Simulation summary

Task: estimate the r2SCANh result for YVO₃ (space group Pnma).
Answer: ΔEf -3.42 eV/atom

Q: What does r2SCAN meta-GGA give for La₈Ge₅Te (space group I4̄)?
A: The ΔEf is -1.07 eV/atom.

Task: estimate the r2SCAN meta-GGA result for Fe₇Al (space group Fm3̄m).
Answer: ΔEf -0.02 eV/atom

Q: What does r2SCAN meta-GGA give for TiRh3 (space group Pm-3m)?
A: The ΔEf is -0.67 eV/atom.

Q: What does r2SCAN meta-GGA give for MnCo7 (space group Im-3m)?
A: The ΔEf is -0.07 eV/atom.

Task: estimate the r2SCAN meta-GGA result for Pd (space group Fm-3m) (no spin).
Answer: ΔEf 0.01 eV/atom

Q: What does HSE06 hybrid DFT give for AlV₃O₉ (space group C2/c)?
A: The ΔEf is -2.54 eV/atom.

Q: What does r2SCAN meta-GGA give for Sc₂CuSi₂ (space group C2/m)?
A: The ΔEf is -0.74 eV/atom.

Q: What does r2SCAN meta-GGA give for FeNi₂B (space group Pnma)?
A: The ΔEf is -0.20 eV/atom.

Task: estimate the r2SCAN meta-GGA result for ZrSnTe₄ (space group P2/m).
Answer: ΔEf -0.56 eV/atom

Task: estimate the r2SCAN meta-GGA result for ScMnPt₆ (space group P4/mmm).
Answer: ΔEf -0.81 eV/atom

Task: estimate the r2SCAN meta-GGA result for Ta₄BeB₃ (space group Amm2).
Answer: ΔEf -0.78 eV/atom

Task: estimate the r2SCAN meta-GGA result for Nb₃AlC (space group Cmcm).
Answer: ΔEf -0.52 eV/atom

Task: estimate the r2SCAN+U result for Cr(BF₄)F (space group C2/c).
Answer: ΔEf -2.91 eV/atom

Task: estimate the r2SCAN meta-GGA result for TiTaSi (space group Fddd).
Answer: ΔEf -0.68 eV/atom

Task: estimate the r2SCAN meta-GGA result for Y₂TeSe (space group R3m).
Answer: ΔEf -1.81 eV/atom

Q: What does r2SCAN meta-GGA give for NiV₉O₁₅ (space group P1̄)?
A: The ΔEf is -2.54 eV/atom.

Measurements on GaP (sphalerite, F-43m) find a formation enthalpy of -24.8 kcal/mol (298 K, from cell with red phosphorus, emf).
Q: What does r2SCAN meta-GGA give for rock salt gallium(III) phosphide?
A: The ΔEf is -0.03 eV/atom.

Task: estimate the r2SCAN meta-GGA result for Y6VO12 (space group R-3).
Answer: ΔEf -3.49 eV/atom

Task: estimate the DFT (PBEsol) result for CoGa₄Al (space group I4/mcm).
Answer: ΔEf -0.22 eV/atom

Task: estimate the r2SCAN meta-GGA result for Ti10Sn3Sb3 (space group P-62m).
Answer: ΔEf -0.47 eV/atom

Task: estimate the r2SCAN+rVV10 result for La8PbBi5 (space group I-4).
Answer: ΔEf -1.08 eV/atom

Task: estimate the r2SCAN meta-GGA result for K2NiF4-type Sr₂MnO₄.
Answer: ΔEf -2.77 eV/atom

Q: What does r2SCAN+rVV10 give for In₃GaSb₄ (space group I4̄2m)?
A: The ΔEf is -0.20 eV/atom.